First-principles data

r2SCAN run on a-InGaZnO4 (cooling rate 270 K/ps), O atom (of a hydroxyl; neighbours Zn at 2.04 Å (which has 4 O), Zn at 2.08 Å (4 O), Ga at 2.17 Å (3 O); H at 0.979 Å; 0.98 Å from the defect) at interstitial H (charge -1; as a hydroxyl; nearest metals Zn at 2.4 Å, Zn at 2.5 Å, Ga at 2.5 Å, Zn at 2.9 Å and Zn at 3.1 Å) (remark: not checked against measurements; a learned potential made the glass; metals trap two of the electrons, and in HSE06 such forms are almost never as stable as charge +1; without the cell's charged background, about 0.2 eV higher per unit of positive charge; with the core hole its sign may differ) finished: initial-state ΔBE(O 1s) vs. the O mean in the defect-free film = 1.06 eV, initial-state O 1s core-level binding energy shift relative to the same atom in the defect-free structure = 1.59 eV